Calculated properties

intermetallic Ru3Ir2Co (#164); DFT (r2SCAN); D(E) averaged from about 0.4 eV below to about 0.4 eV above EF 0.989 states/eV per atom; electron spin polarization in an energy window around EF -7.80 %; maximum local spin moment 1.981 μ_B
intermetallic Fe2Ni3Al3 (#38); hybrid DFT (HSE06); D(E) averaged from about 0.4 eV below to about 0.4 eV above EF 0.211 states/eV per atom; electron spin polarization in an energy window around EF 14.83 %; maximum local spin moment 3.305 μ_B